Calculated properties

With DFT (r2SCAN), we obtain for Ba2In2Bi2P(010) surface (C2/m) (d_slab = 8.6 Å) a work function of 3.8 eV.
Calculations on the (010) surface of CdZn3Se2Te2 (Cm) (4.2 Å film) with r2SCAN+D3(BJ) yield a surface energy of 0.4 J/m2.
Calculations on Mn4CuAl5 (P4/mmm) with r2SCAN+rVV10 yield a density of states within about 0.4 eV of the Fermi level of 0.444 states/eV per atom, a spin polarisation near the Fermi level of -27.48 % and a largest spin moment on one atom of 2.940 μB.
Calculations on neutral phosphorus on the arsenic site (site 1 of 3) in Ga6PAs5 (R3) (24-atom supercell) with GW (G₀W₀@r2SCAN) yield a computed widest gap near the Fermi level of 1.641 eV and a computed gap between filled and empty levels of 1.641 eV.
With optB88-vdW, we obtain for Zr6RuIn(10-10) surface (R-3) (d_slab = 7.0 Å) a work function of 3.9 eV.
Calculations on Rb2KRhF6(110) surface (Fm-3m) (d_slab = 12.6 Å) with HISS yield an electron affinity of 1.4 eV.
With DFT (r2SCAN), we obtain for the (11-20) surface of CaSn2Te3 (P-3m1) (8.9 Å film) an electron affinity of 3.3 eV.
In experiments on IrAsTe (pyrite-type derivative), the density is 11.19 g/cm³ (298 K, X-ray density). Calculations on IrAsTe (P21/c) with DFT (r2SCAN) yield a lattice constant a of 6.435 Å, a lattice constant b of 6.203 Å, a lattice constant c of 6.415 Å, a density of 10.57 g/cm³, a mean distance to the nearest neighbour of 2.526 Å and a β of the conventional cell of 104.3 °.
With r2SCAN+D3(BJ), we obtain for a neutral vacant arsenic site in Y10Ga3As3 (P-62m) (32-atom supercell) a density of states within about 0.4 eV of the Fermi level of 0.675 states/eV per atom.
Calculations on HfZrVS6 (R3) with r2SCAN+rVV10 yield a magnetic moment of 0.1 μB/atom.
Calculations on GeTe2 (P-3m1) with SCAN+rVV10 yield a volume of 27 Å³/atom.
Calculations on Sc2CoSi2 (C2/m) with DFT (r2SCAN) yield a density of states within about 0.4 eV of the Fermi level of 0.644 states/eV per atom.
Calculations on In2GaAlSe6(010) surface (C2/c) (d_slab = 8.2 Å) with r2SCAN+rVV10 yield a computed smallest direct gap of 0.920 eV.
Calculations on WNi2(110) surface (Immm) (d_slab = 10.6 Å) with v2-sregTM yield a density of states within about 0.2 eV of the Fermi level of 0.716 states/eV per atom.
With r2SCAN+D3(BJ), we obtain for ScAlSe3 (Cmc21) a formation energy of -1.4 eV/atom.
With DFT (r2SCAN), we obtain for ScCu4P2(11-20) surface (R-3m) (d_slab = 9.8 Å) a mean distance to the nearest neighbour of 2.368 Å, a distance between the film's outermost nuclei of 8.156 Å and a shortest distance between two atoms of 2.289 Å.